{"formula": "amorphous SiO2 surface with F at an areal density of 4.1 atoms/nm²", "case": "surface Si atom (bonded to 3 O, and to O of the adsorbate; 3.4 Å below the adsorbate-free surface's top heavy atom) beside reacted MeCHO (inserted into a surface Si-O bond), 0.69 nm⁻² coverage", "xc": "r2SCAN+rVV10", "remark": "one small patch, and a learned potential made the glass; the surface is metastable, as it has a lower form; other products may be lower", "minimum bond distance r_min(Si–O) [Å]": 1.62, "d_max(Si–O) [Å]": 1.63, "silicon–oxygen bond distance to the adsorbate [Å]": 1.62}
{"formula": "bare α-Al2O3(0001)", "case": "Si atom (bonded to 3 O of the surface) of reacted SiF2 (split into Si (on O) and 2 × F (on Al)), coverage 0.73 per nm²", "xc": "r2SCAN+rVV10", "remark": "other products may be lower", "shortest adsorbate–surface Si–O distance [Å]": 1.81, "length of the longest bond from silicon to surface oxygen [Å]": 1.89, "vertical distance above the highest heavy atom of the adsorbate-free surface [Å]": 1.1}